## ordered Ge0.8Si0.2 in No. 12
SevenNet-l3i5 (machine-learned potential) results
mean atomic volume: 23 Å³ per atom